Sn on Ga's site at the As core of the 30° Shockley partial in GaAs in F-43m (Burgers vector 1/6⟨112⟩, line along ⟨110⟩, glide plane (111), core structure: glide set, with its core atoms paired along the line, one defect per 16.0 Å of line) was studied in r²SCAN (remark: this method missed its lab check in Si; the core shifts or is rebuilt, so it depends on the defects' spacing; includes the potential of a charged line, which depends on the cell), where its segregation energy to the dislocation with E_F at VBM + 0.1 eV, sign chosen so that positive means attraction equals -0.01 eV and its segregation energy to the dislocation with E_F at VBM + 0.65 eV, sign chosen so that positive means attraction equals 0.49 eV.

Within spin-polarized r2SCAN+rVV10 on geometries relaxed without spin, a shorted capacitor of tetragonal (P4mm) PbZr0.5Ti0.5O3 (001) between Ni-ended NiAl(001) electrodes (16 cation planes thick, ending in (Zr,Ti)O2 below and PbO above, ordered alloy, CsCl-type NiAl strained to fit the film, abrupt single-domain model, polarized toward the top interface) (remark: the same calculation in HSE06 missed its lab check) is found to have an electron Schottky barrier height with polarization pointing away from the interface of 1.40 eV, an n-type SBH (polarization into the interface) of 0.72 eV, a φ_Bp at the interface where P points from the electrode into the film of 1.42 eV and a p-type Schottky barrier with polarisation pointing towards the interface of 2.09 eV.

Within r2SCAN + one-dimensional multiphonon theory with HSE06 coupling, V_{N}–Ca_{Al} in AlN (μ_tot(q = +1) = 1 μB, μ_tot(q = 0) = 0 μB) (remark: from an extrapolated curve; such values missed their lab check badly, and real capture can be far faster) is found to have a direct NMP hole capture cross section, 300 K, charge state 0 of 3.5e-15 cm².

Within r²SCAN, an O atom (bonded to 1 In, 1 Ga and 1 Zn; to 2 In, 1 Ga and 1 Zn without the defect; 3.54 Å from the defect) at an O vacancy with one H 2.8 Å away (charge -1; as H on metal; the missing O was bonded to 3 In; the metals nearest to the vacant site are In at 1.9 Å, In at 2.0 Å, In at 2.5 Å, In at 3.1 Å and In at 3.2 Å) in amorphous 4:2:3 indium-gallium-zinc oxide (remark: not checked against measurements; a learned potential made the glass; metals trap two of the electrons, and in HSE06 such forms are almost never as stable as charge +1; without the cell's charged background, about 0.2 eV higher per unit of positive charge; with the core hole its sign may differ) is found to have an initial-state oxygen 1s core-electron binding energy minus its mean value in the film without defects of -0.40 eV and an O 1s BE shift (initial state only, same atom, defective minus pristine) of -0.34 eV.

Within HSE, Ca_{Ga}–As_{N} in GaN (charge 0, spin 1/2, about C3v symmetry, nucleus: Ca with 4 N at 2.19 to 2.50 Å and 1 As at 2.63 Å, part of the defect, 2.63 Å from the atom with the most spin) (remark: the isotropic part lacks core polarization) is found to have a ⁴³Ca Fermi contact coupling of -22.2 MHz and an anisotropic ⁴³Ca hyperfine constant b (A∥ = a + 2b) of -5.82 MHz.

Within r²SCAN, an O atom (bonded to 4 In; 3.54 Å from the defect) at interstitial H (charge +1; as a hydroxyl; nearest metals Ga at 2.5 Å, In at 2.7 Å, Zn at 2.8 Å, Ga at 3.1 Å and In at 3.1 Å) in amorphous 3:2:1 indium-gallium-zinc oxide (remark: not checked against measurements; a learned potential made the glass; includes a lasting rearrangement of the glass; without the cell's charged background, about 0.2 eV higher per unit of positive charge; with the core hole its sign may differ) is found to have an initial-state oxygen 1s core-electron binding energy minus its mean value in the film without defects of 0.22 eV and an O 1s BE shift (initial state only, same atom, defective minus pristine) of -0.06 eV.

The Heᵢ defect in IrAl in Pm3̄m (helium pressure of 1 bar, provided no compound is formed) was studied in PBEsol on rescaled r2SCAN geometries (remark: not checked against measurements; the real crystal is probably full of vacancies, unlike this ideal one), where its common logarithm of the equilibrium He-to-host atom ratio in solid solution at 100 °C equals -83.4, its common logarithm of the equilibrium He-to-host atom ratio in solid solution at 400 °C equals -48.9 and its common logarithm of the equilibrium He-to-host atom ratio in solid solution at 800 °C equals -32.8.

Within r2SCAN+rVV10, the etch step (*C)2CH2 → the surface without it + CH2(g) (CH2 leaving; once the site has reacted with 1 H2) on diamond(111) bearing one H atom on each of its top C atoms (simulation box with 0.88 nm² in-plane area) (remark: its k-points omit Γ, so the gap may be too wide) is found to have a vacuum-aligned lowest unoccupied level of the product slab, free of gaseous products of -1.22 eV.

Within r2SCAN ΔSCF on HSE06 geometries, an O atom (bonded to 2 Si at 1.61 to 1.63 Å with an angle of 149°; 2.2 Å from the defect's centre; at the Si0.75Ge0.25/SiO2 interface at the channel's lower face) at a Si dangling bond (backed by two Ge and one O) with added Br (charge 0; 0.6 Å into the amorphous SiO2 from the Si0.75Ge0.25/SiO2 interface at the channel's lower face) in a stack of HfO₂/SiO₂ dielectric stack on the (001) surface of Si₀.₇₅Ge₀.₂₅ constrained in plane to the Si lattice constant (remark: atoms' shifts narrowly missed their lab check; one small model of the interface; the alloy is an ordered stand-in) is found to have an O 1s core-level shift relative to the mean binding energy inside the defect-free amorphous SiO₂ on the channel's upper face of -1.11 eV.

The etch step F2(g) → 2 F (each on 2 Sr) (F2 breaking its F-F bond) on (001)-oriented tetragonal SrTiO₃ with a clean SrO-terminated surface (periodic surface cell, 1.21 nm² in area) was studied in ωB97M-V//r2SCAN+rVV10 (remark: not checked against measurements), where its reaction energy ΔE_r from the isolated reactants to the product equals -4.04 eV.

sulfur at the coincidence-lattice interface of iridium (111) with the nitrogen-terminated (0001) face of WC-type TaN (A = 1.02 nm² per solute, coincidence lattice of 16:13 surface meshes, azimuthal rotation 13.9°, TaN strained by 2.7% and 2.7%) was studied in RPBE (remark: the same calculation in r2SCAN missed its lab check; an idealized interface, with no sites tried inside the TaN; the fracture surfaces are metastable), where its change in ideal work of separation per segregant atom, Rice-Wang thermodynamic model, segregant on the TaN fracture surface (negative if embrittling) equals -1.73 eV.

Nb_{Hf}–La_{Hf} in monoclinic HfO₂ in P2₁/c (charge +1, spin 1/2, about C1 symmetry, nucleus: Hf with 7 O at 2.00 to 2.42 Å, 2.2 Å from the atom with the most spin) was studied in HSE, where its site spin magnetisation (Voronoi-cell integration) equals -0.014 electrons, its PAW-sphere s spin population of the atom equals -0.001 electrons and its integrated d spin density inside the atomic PAW sphere equals -0.014 electrons.

the reaction Ti(HN(CH3)2)(N(CH3)2)Cp(NH)* → Ti(N(CH3)2)Cp(NH)* + HN(CH3)2* on N/Ti-terminated TiN(100) was studied in RPBE//rev-vdW-DF2 (remark: this method puts whole depositions too far uphill), where its Δ_rE for separately adsorbed species equals -1.57 eV.

Within r2SCAN+rVV10, the etch step (*Si)3SiBr + H2O(g) + H2O(g) → (*Si)3Si(OH) + HBr(g) + H2O(g) (H2O replacing Br, with a second H2O as the proton's relay) on Br/Si(111) at a coverage of one Br on every top-layer Si atom (simulation box with 1.15 nm² in-plane area) is found to have a vibrational zero-point correction to ΔE‡ with respect to the pre-reaction adsorption complex of 0.03 eV, a zero-point correction to the barrier measured from the separated reactants of 0.14 eV, a zero-point vibrational energy (ZPVE) correction to the coadsorption energy of the two unreacted molecules of 0.11 eV and a ZPE correction to the reaction energy (separated reactants → separated products) of -0.07 eV.

the reaction SiH2I2* → SiH2I* + I* on Si-terminated NbSi2(10-12) precovered with 7.8 CH3 per nm² (1.53 nm² cell) was studied in RPBE//rev-vdW-DF2 (remark: not checked against measurements; the surface itself rearranges; an adsorbed state may be short-lived; it may split as it lands; may include a further rebuilding of the surface), where its Δ_rE for separately adsorbed species equals 0.19 eV.

a Si dangling bond (backed by two Si and one Ge) with added H near the interface of nitrided SiO2 on Si0.75Ge0.25(110) strained to Si (located in Si₀.₇₅Ge₀.₂₅, interface 1 at a distance of 0.7 Å) was studied in r²SCAN (remark: one site in one model; this method missed its lab check), where its bond length Si-H (q = 0) equals 1.490 angstrom, its harmonic Si–H stretching wavenumber in charge state 0 equals 2181 cm^-1, its anharmonic Si–H stretch-mode frequency at charge state 0 equals 2114 cm^-1, its harmonic Si-D bond-stretching wavenumber, charge state q = 0 equals 1569 cm^-1 and its anharmonic ν(Si-D), q = 0 equals 1534 cm^-1.

The Ag_{Si} defect in α-quartz SiO₂ (charge +1, spin 1, about C1 symmetry, nucleus: O with 2 Si at 1.60 to 1.62 Å, 5.35 Å from the atom with the most spin) was studied in HSE (remark: a lower, rearranged state exists; may be spin-contaminated), where its ¹⁷O isotropic hyperfine coupling constant equals -0.85 MHz, its electron–nuclear dipolar coupling constant T for ¹⁷O (A∥ = A_iso + 2T) equals -5.41 MHz, its ¹⁷O NQCC equals -5.13 MHz, its η_EFG equals 0.53, its site spin magnetisation (Voronoi-cell integration) equals 0.057 electrons and its PAW-sphere s spin population of the atom equals 0.001 electrons.

The reaction Si-CH3 + HBr → Si-Br + CH4 of one molecule with one Si-CH3 bond in porous OSG low-k dielectric (SiCOH) with Si:CH3 = 3:2 (represented by Si₂₇C₁₈O₄₅H₅₄) (for one representative 1.84 Å Si–C bond, attacked Si coordinated by 3 O and 1 C, leaving C by 3 H and 1 Si, at 110°, 111° and 111° to the breaking bond) was studied in PBE0-D3(BJ) on r2SCAN+rVV10 geometries (remark: the glass is a bond-switching model), where its theoretical zone-center band gap of the bare supercell before adding the molecule equals 7.77 eV, its theoretical cell bandgap at the Γ point with the molecule adjacent, prior to reaction equals 7.57 eV, its theoretical supercell bandgap at the Γ point in the transition state equals 5.67 eV and its theoretical E_g (supercell, Γ, product state) equals 7.48 eV.

Within LAK on r2SCAN geometries, ZnO (space group P6_3mc) doped with 5.9×10²⁰ cm⁻³ of Sc replacing 1.39% of the Zn atoms (regularly spaced neutral dopants, constrained to the pristine r2SCAN cell, no SO coupling) (remark: not checked against measurements) is found to have an E_F − E_C (rigid-band approximation, undoped host at the same electron concentration) of 0.835 eV and a DOS at the Fermi level in the rigid-band approximation (undoped host, same electron density) of 1.4e+21 per eV per cm³.

Within transition-state theory with Eckart tunneling on PBE0-D3(BJ)//ωB97X-D3(BJ), the gas-phase ligand exchange BBr2CH3 + Al(CH3)3 → BBr(CH3)2 + Al(CH3)2Br (remark: not checked against measurements; overstated, as the saddle lies below the reactants) is found to have a log10 of the bimolecular rate constant in cm³/(molecule·s) at 100 °C (high-pressure limit) of -14.2, a log10 of the bimolecular rate constant in cm³/(molecule·s) at 200 °C (high-pressure limit) of -14.4, a log10 of the bimolecular rate constant in cm³/(molecule·s) at 300 °C (high-pressure limit) of -14.4 and a log10 of the bimolecular rate constant in cm³/(molecule·s) at 400 °C (high-pressure limit) of -14.4.

Within LAK on r2SCAN geometries, a metal with a share of the trapped electrons at an O vacancy holding one H (charge -1; with two electrons trapped on metals) in amorphous 2:3:1 indium-gallium-zinc oxide (remark: such values missed their lab check, which had only other elements; a learned potential made the glass; some sites may ionize in a larger cell; some sites aren't minima in HSE06; some sites include a lasting rearrangement of the glass; most sites are probably less stable than at charge +1) is found to have an unsigned ¹¹⁵In QCC (C_Q), avg. of the 3 sites with In–O CN of 5 of 230 MHz.

one iridium atom incorporated in MnP-type RhSi at the rhodium lattice site 3.3 Å below the (011) surface terminated by silicon (lattice constants ordered b < a < c) was studied in rev-vdW-DF2 (remark: this method missed its lab check on pure metals), where its E_sub (Ir replacing Rh, solid Ir and Rh as references) equals 0.27 eV.

Within RPBE on r2SCAN geometries, solute Rh atoms in TaSi₂ in P6₂22 (Δμ_i ≤ 0 and vacancy E_f ≥ 0 as the only bounds on the rich limits, no limits from other compounds) (remark: the same calculation in r2SCAN missed its lab check) is found to have an activation energy for Si-vacancy-mediated diffusion at equilibrium under Ta-rich conditions, referenced to the most stable site of 1.78 eV and an equilibrium activation energy for diffusion by the Si vacancy mechanism, relative to its most stable site (Si-rich limit) of 3.42 eV.

the aqueous oxidation of the Ge-H bond of GeH2(SiH3)-H (a cluster model of SiGe) by ClO⁻ (3 further explicit waters, etchant at 1 mol/L, one-step oxidation) was studied in DLPNO-CCSD(T)/CBS//B3LYP-D4 plus ωB97M-V/SMD solvation (remark: this method missed its lab check; B3LYP-D4 and ωB97M-V disagree, so the saddle may be misplaced; only the oxidant's O transfer was searched, and its Cl transfer may be much faster; ωB97M-V's barriers for Ge and SiGe are far above those from measured etch rates), where its ΔG‡(25 °C, largest rise from reactants or any earlier minimum) equals 120.5 kJ/mol and its log10 of the pseudo-first-order Eyring rate constant per bond in s⁻¹ at 25 °C and 1 mol/L etchant equals -8.3.